At the r²SCAN level, Cr3Rh13 (Amm2) (remark: doubtful) shows a ΔEf of -0.1 eV per atom.
According to HSE06, Ti5Pt4Au (P4/mmm) has a ΔEf of -0.8 eV per atom.
According to HSE06, TaCu3 (Fm-3m) has a ΔEf of 0.2 eV per atom.
At the PET-MAD-S 1.6+D3(BJ) (machine-learned potential) level, Ag2ZnSiSeTe3 (Cm) shows a ΔEf of -0.2 eV per atom.
According to r²SCAN, Co4Ag3Al (Cm) (ferromagnetic configuration) has a ΔEf of 0.1 eV per atom.
According to HSE06, RaCrS2 (P4/nmm) (remark: doubtful: it includes the strain energy of another functional's geometry) has a ΔEf of -1.6 eV per atom.
In the lab, LaPd (Cmcm) shows a formation enthalpy of -150 kJ/mol (298 K, high temperature calorimetry). According to r2SCAN+rVV10, LaPd (P6_3/mmc) has a ΔEf of -0.7 eV per atom.
At the PET-OMat-S (machine-learned potential) level, Nb10Sn7 (P-31m) shows a ΔEf of -0.1 eV per atom.
According to PBEsol, Cd2HgS2Te (Imm2) has a ΔEf of -0.4 eV per atom.
According to LAK, CoPdSi2 (Pmc2_1) has a ΔEf of -0.3 eV per atom.
According to HSE06, CoPt2Ni8 (C2/m) (remark: doubtful: it includes the strain energy of another functional's geometry) has a ΔEf of -0.1 eV per atom.
At the rev-vdW-DF2 level, FePt4Zn (P4/mmm) (remark: doubtful: it includes the strain energy of another functional's geometry) shows a ΔEf of -0.3 eV per atom.
According to HSE06, NiPtGe2 (P2_1/m) has a ΔEf of -0.4 eV per atom.
At the LDA level, Sn2PtSe5S (Cm) (remark: doubtful: it includes the strain energy of another functional's geometry) shows a ΔEf of -0.4 eV per atom.
At the r²SCAN level, KS3 (C2) shows a ΔEf of -0.6 eV per atom.
At the PBEsol level, Cs2SnO2 (P-1) shows a ΔEf of -1.4 eV per atom.